crystal  space group  theory  remark  formation energy referenced to the Immm phases of Ag6Cu and Au6Cu [meV per atom]
Ag3Au3Cu  Imm2  r²SCAN  doubtful: the cell and its end members may not have kept one structure  -50.56